Simulation summary

C13H18N2O4 (space group Cc) by r2SCAN+rVV10 => cell volume per atom 8.8 Å³/atom
AcBi2O4At (space group P4/mmm) by r2SCAN => E_f -1.98 eV/atom
V2PdN (space group R3m) by r2SCAN => electric field gradient Vzz at N 0.14 ×10²¹ V/m², nitrogen electric field gradient (EFG) asymmetry parameter 0.00, absolute value of the nuclear quadrupole coupling constant of nitrogen 0.071 MHz, maximum nitrogen nuclear quadrupole resonance (NQR) frequency 0.054 MHz
ZrRh (space group Pm-3m) by r2SCAN => unscreened plasma energy of the conduction electrons 6.95 eV, lowest plasmon excitation energy 11.36 eV, Q_LSP (−ε′/ε″) at 633 nm 0.24, αs (opaque sample) 39 %, daylight transmittance of a 10 nm film 45 %, mean imaginary part of the interband dielectric function from 800 to 2500 nm 20